Calculated properties

| Compound | Symmetry | Theory | Result |
|---|---|---|---|
| Ba2AgSn6 | P-3m1 | r²SCAN | small-sphere absorption in water over the 400–700 nm range 13 μm²/μm³; small-sphere absorption in water over the 700–1350 nm range 4.4 μm²/μm³ |
| Ba3GaO | Pm-3m | r²SCAN+rVV10 | avg. Bader vol. (Ba) 30.1 Å³; avg. Bader vol. (Ga) 51.3 Å³; avg. Bader vol. (O) 15.8 Å³ |
| La2MnGa10 | I4/mmm | r²SCAN | Ga 4s electron count per atom (filled states) 1.0; centre of gravity of the occupied Ga 4s states with respect to the Fermi energy -6.81 eV; Ga 4p electron count per atom (filled states) 2.1; centre of gravity of the occupied Ga 4p states with respect to the Fermi energy -3.67 eV |
| MgBeTe2 | I-42d | HSE | calculated energy band gap 2.86 eV |